{"formula": "Cmcm Nb2B3(111) on top of Fm-3m BaF2(111), coincidence cell 2", "xc": "r²SCAN+rVV10", "shortest distance across [Å]": 2.07, "interface dipole [eV]": 1.73}
{"formula": "Fm-3m Au(110) on P63/mmc InGaO3(11-20), fit 2", "xc": "r²SCAN+rVV10", "shortest distance across [Å]": 2.35, "interface dipole [eV]": 0.438}